Compound, Symmetry, System, Method, Remark, Result
the reaction SiH2Cl* → SiH2* + Cl* on Si-terminated hexagonal MoSi2(10-11), -, -, r²SCAN+rVV10//rev-vdW-DF2, "the same calculation in rev-vdW-DF2 missed its lab check; a pose with a barely broken bond is lower; the path may rise further; only an estimate, as no saddle converged", activation barrier from the adsorbed reactant 0.01 eV
gaseous SO2Cl2, -, name: sulfuryl chloride, B2GP-PLYP-D3(BJ)//ωB97X-D3(BJ), not checked against measurements, vertical ionization energy 12.48 eV; adiabatic ionization energy 11.90 eV; vertical electron affinity 0.86 eV; anion vertical detachment energy 4.31 eV
bare bixbyite In2O3(111), -, "reaction In* + 3 HCl(g) + 2 THF(g) → In vacancy holding 3 H + InCl3(THF)2(g) at a top In atom (originally bonded to 5 O), 1.78 nm² cell", r²SCAN+rVV10, not checked against measurements, overall reaction energy per atom removed -3.32 eV
substitutional Mo on the Zr site in freestanding 1T-ZrSe2 monolayer, -, -, HSE06, depends on the cell's size; such values missed their lab check, transition level above valence band (+1/0) -0.04 eV; transition level below conduction band (+1/0) 1.25 eV; transition level relative to the vacuum level (+1/0) -6.22 eV
Cu, Fm-3m, "C-H pair (interstitial C and interstitial H), 108-site supercell, 5.08 Å apart, sharing no host neighbours, C beside 6 Cu, H beside 6 Cu", RPBE on rescaled r²SCAN geometries, not checked against measurements, binding energy (positive if they attract) 0.004 eV
amorphous In-Ga-O with In:Ga = 1:2, -, "Ga atom (bonded to 4 O; 3.09 Å from the defect) at interstitial H (charge -1; as H on metal; nearest metals In at 1.8 Å, Ga at 2.1 Å, Ga at 3.1 Å, Ga at 3.4 Å and Ga at 3.7 Å)", HSE06 on r²SCAN geometries, such values missed their lab check; a learned potential made the glass; usually not the lowest form at this charge, quadrupole coupling C_Q of ⁷¹Ga -22.7 MHz
free pair of neutral rhenium and lead atoms, -, "classical trajectories on the repulsive branch of the lowest potential curve found, at the stated c.m. energy", scalar-relativistic r²SCAN, not checked against measurements, momentum-transfer cross section (at 100 eV) 6.04 Å²; momentum-transfer cross section (at 300 eV) 3.95 Å²; momentum-transfer cross section (at 1000 eV) 2.32 Å²; momentum-transfer cross section (at 3000 eV) 1.35 Å²
the aqueous cleavage of the Al-O bond of Al(OH)2(H2O)-OAl(OH)2(H2O) (a cluster model of Al2O3) by water (helped by NH3), -, "3 further explicit waters, etchant at 1 mol/L, hydrolysis", ωB97M-V/SMD//B3LYP-D4, "this method missed its lab check; the metal has fewer neighbors than in many solids, so may react far more easily than its film; the metal may hold too few waters; ωB97M-V's barriers on metals are below measured ones; forms with a further bridge, which can be much lower, were left out", gas-phase electronic part of the Gibbs energy barrier at 25 °C 13.5 kJ/mol; continuum solvation part of the Gibbs energy barrier at 25 °C 22.3 kJ/mol; zero-point part of the Gibbs energy barrier at 25 °C -1.0 kJ/mol; thermal enthalpy part of the Gibbs energy barrier at 25 °C -3.0 kJ/mol; entropic (-TΔS) part of the Gibbs energy barrier at 25 °C 6.5 kJ/mol
wurtzite GaN with Y on 8.33% of the cation sites, -, "stress-free, one quasi-random Ga44Y4N48 cell", HSE06, this method missed its lab check, calculated band gap (counting any defect levels) 3.17 eV
amorphous oxide with a metal composition of In:Ga:Zn = 2:1:1, -, "99 O atoms, pristine, quenched model 2", r²SCAN, not checked against measurements; a learned potential made the glass, "mean initial-state O 1s binding-energy shift (of the 7 bonded to 2 In and 1 Ga, relative to the mean of all) 0.02 eV; mean initial-state O 1s binding-energy shift (of the 14 bonded to 2 In, 1 Ga and 1 Zn, relative to the mean of all) 0.24 eV; mean initial-state O 1s binding-energy shift (of the 8 bonded to 2 In and 1 Zn, relative to the mean of all) -0.32 eV; mean initial-state O 1s binding-energy shift (of the 5 bonded to 2 In and 2 Zn, relative to the mean of all) -0.27 eV; mean initial-state O 1s binding-energy shift (of the 4 bonded to 3 In, relative to the mean of all) -0.38 eV; mean initial-state O 1s binding-energy shift (of the 13 bonded to 3 In and 1 Ga, relative to the mean of all) 0.08 eV"
amorphous SiO2 with one OH group to six Si (modelled as Si36O75H6), -, "one CO2 molecule, at one cell's lowest site, centred 3.02 Å from the nearest atom of the undisturbed glass, closest contact O to O 2.83 Å, at rest", r²SCAN+rVV10, the glass is a bond-switching model, harmonic wavenumber of the guest with the glass held still (highest mode) 2410 cm-1; harmonic wavenumber of the guest with the glass held still (2nd highest mode) 1360 cm-1; harmonic wavenumber of the guest with the glass held still (3rd highest mode) 640 cm-1; harmonic wavenumber of the guest with the glass held still (4th highest mode) 630 cm-1; harmonic wavenumber of the guest with the glass held still (5th highest mode) 140 cm-1; harmonic wavenumber of the guest with the glass held still (6th highest mode) 120 cm-1
the gas-phase dissociative electron attachment e⁻ + IrOF4 → IrOF3 + F⁻, -, -, r²SCAN-D4//ωB97X-D3(BJ), not checked against measurements, thermochemical threshold energy at 0 K -0.38 eV
"AlN (wurtzite), Gd content 16.7% of cation sites", -, "(0001) film under -3% biaxial strain, one quasirandom Al40Gd8N48 supercell, lowest of the unconstrained polarization-reversal paths found, 48 f.u. reversed", r²SCAN+rVV10, 4f levels left out, volume per cation site (at the transition state) 22.71 Å³; c/a ratio (at the transition state) 1.709; calculated band gap (at the transition state) 3.15 eV
"CoSi2(111) without adsorbates, its outer trilayer consisting of one Co plane between two Si planes", -, "O atom (bonded to 3 Si of the surface) of reacted O3 (split into 2 × O (on Si) and O (on Co and Si)), 0.91 nm⁻² coverage", r²SCAN ΔSCF on r²SCAN+rVV10 geometries, "its lab check passed, but had no case like this; other products may be lower", "core-level O 1s binding energy (from the Fermi level, calibrated to one measured line) 531.29 eV"
free pair of neutral boron and antimony atoms, -, "collision: head-on, energy: CM frame, electronic state: lowest found", scalar-relativistic PBE0, not checked against measurements, distance of closest approach (at 1000 eV) 0.4025 Å; distance of closest approach (at 3000 eV) 0.2543 Å
gaseous SiH2(OiPr), -, name: dihydrido(isopropoxo)silicon, ωB97X-D3(BJ), -, highest Hirshfeld spin population on one lone H on the central Si 0.07; Hirshfeld spin population on the isopropoxo ligand 0.12
clean (001) surface of C54-type TiSi2, -, "MoOCl4 adsorbed, supercell area of 1.57 nm²", r²SCAN+rVV10, "a lower, reacted state exists; the slab has a lower form", "change in the cell's dipole moment on adsorption (positive if its positive end points outward) -1.25 e Å; change in work function on adsorption 1.41 eV; zero-point correction to the adsorption energy 0.03 eV; harmonic entropy of adsorption (250 °C, 1 bar) -205 J/(mol K)"
diamond-cubic germanium, Fd-3m, "complex of H in an interstitial position and a C substitutional, net magnetization 1 μB (q = 0), 0 μB (q = -1), metastable geometry for q = -1", HISS + one-dimensional multiphonon theory with HSE06 coupling, "from an extrapolated curve; other routes probably dominate; such values missed their lab check badly, and real capture can be far faster", direct multiphonon capture cross-section at 300 K (hole capture at charge -1) 1.6e-17 cm²
self-adsorbed atomic W on W(110), -, A = 1.14 nm², rev-vdW-DF2, "not checked against measurements; a forced packing, past saturation", "mean formation energy per adsorbate (15.8 per nm², against W(s)) 0.58 eV"
"gallium-doped Hf0.5Zr0.5O2 in the polar Pca2_1 phase, Ga on 6.25% of cation sites with compensating V_O on 1.56% of O sites", -, "epitaxial constraint: polar phase (001), biaxial strain +2%, orientation of lowest energy for this phase, 1 SQS, Hf15Zr15Ga2O63", r²SCAN+rVV10, not checked against measurements, energy relative to the polar Pca21 film -12.8 meV per formula unit
zincblende GeSi, F-43m, "substitutional Pd on the Ge site, ordered approximant, zero net defect charge", PBEsol (partly with r²SCAN force constants) + T-matrix and Boltzmann transport, "the same calculation in r2SCAN missed its lab check; rough, as it's largely extrapolated to long waves; rough, as its electronic state depends on the k-points; the real, disordered material conducts heat much less well; the force constants are rough", lattice thermal conductivity at 300 K (1e21 defects/cm³) 6.67 W/(m K)
amorphous Ga-Zn-O with Ga:Zn = 1:2, -, "Zn atom (neighbours O at 1.90, 1.95 and 1.99 Å; nearest metal Zn at 2.67 Å; 1.75 Å from the defect) with the most spin in its sphere at an O vacancy (charge +1; the missing O was bonded to 4 Zn; nearest metals Zn at 1.7 Å, Zn at 1.7 Å, Zn at 2.2 Å, Zn at 3.2 Å and Zn at 3.3 Å)", LAK on r²SCAN geometries, not checked against measurements; a learned potential made the glass; the structure isn't a minimum in HSE06; the isotropic part lacks core polarization; this form is never the stable one in HSE06, isotropic ⁶⁷Zn hyperfine coupling 290 MHz; principal ⁶⁷Zn hyperfine value (smallest in size) 276 MHz; principal ⁶⁷Zn hyperfine value (middle in size) 279 MHz; principal ⁶⁷Zn hyperfine value (largest in size) 316 MHz
W(CH3NCH2) adsorbed on Si-terminated tetragonal WSi2(112), -, -, RPBE//rev-vdW-DF2, the same calculation in rev-vdW-DF2 missed its lab check, "formation energy (against W(s), CH4(g), NH3(g) and H2(g)) 2.52 eV"
conversion of adsorbed Mo(NH2)I4 to adsorbed Mo(HI)(NH)I3 on Mo/N-terminated β-Mo2N(001), -, -, optB88-vdW//rev-vdW-DF2, this method puts whole depositions too far uphill; the program warned about an electronic state, reaction energy (each species adsorbed separately) 1.62 eV
Heusler Rh2CuSn, Fm-3m, r2SCAN structure, LAK, -, mean Fermi velocity 7.21 ×10⁵ m/s
gaseous ZrF2Cl2, -, name: dichlorodifluorozirconium, ωB97M-V//ωB97X-D3(BJ), -, change in the cation's energy on relaxing from the neutral's geometry -0.85 eV; change in the anion's energy on relaxing from the neutral's geometry -0.85 eV
aqueous cleavage of the Si-O bond of Si(CH3)3-OSi(OH)3 (a cluster model of a silylated oxide or low-k film) by water (helped by H2PO4⁻), -, "direct reaction in 1 M etchant without forming an adduct, 3 extra explicit solvent waters", ωB97M-V/SMD//B3LYP-D4, this method missed its lab check, "Gibbs energy of the reactant complex relative to the separated reactants (25 °C) 1.8 kJ/mol; Gibbs energy of the transition state relative to the separated reactants (Si-O forms, Si-O breaks and 4 H transfers, 25 °C) 107.5 kJ/mol; Gibbs energy of the product complex relative to the separated reactants (25 °C) 14.0 kJ/mol"
reaction FeH2(CO)2(g) + e⁻ → FeH2(CO)(g) + CO⁺(g) + 2e⁻, -, -, PBE0-D3(BJ)//ωB97X-D3(BJ), not checked against measurements; a ground state's spin is unsure, thermochemical threshold energy at 0 K 15.53 eV
interstitial O2 molecule in amorphous In-Ga-Zn oxide (In:Ga:Zn = 2:3:1), -, "EF = E_CBM, with respect to O2(g), site bordering a void, geometry at charge 0: spin-triplet O2, both O atoms without metal bonds", DD-PBE0, "a learned potential made the glass; not checked against measurements, and a related check on crystals missed; without dispersion; one site in one model", formation energy (charge 0) 0.14 eV; formation energy (charge -1) -0.68 eV; formation energy (charge -2) -1.50 eV
BH2 adsorbed on Ru(10-15), -, -, rev-vdW-DF2, -, shortest bond from adsorbate B to surface Ru 2.15 Å; shortest bond from adsorbate H to surface Ru 1.89 Å; longest B-H bond length within the adsorbate 1.35 Å
"GaN (wurtzite), In content 8.33% of cation sites", -, "(0001) film, +1% epitaxial strain, one Ga44In4N48 SQS supercell", r²SCAN, not checked against measurements, electromechanical coupling kt² 2.3 %
the aqueous equilibrium C3H4NS⁺ ⇌ C3H3NS + H⁺, -, "ligand, in any protonation state: thiazole", ωB97M-V/SMD//B3LYP-D4 with no outer waters and a literature proton hydration energy, this method missed its lab check; the method's mean absolute error on like measurements is 3.0 log units, pKa at 25 °C -1.4; standard Gibbs energy of reaction at 25 °C -7.8 kJ/mol